Computed values

- Ti₂AlC (P6₃/mmc), V_Al–H complex, hydrogen with 3 Ti in its first coordination shell: r2SCAN smallest ħω of the three localized H modes in a rigid host lattice 122 meV, energy quantum of the second-highest of the three localised hydrogen vibrations with the host held fixed 139 meV, highest of the three localised-mode energies of hydrogen (frozen host) 139 meV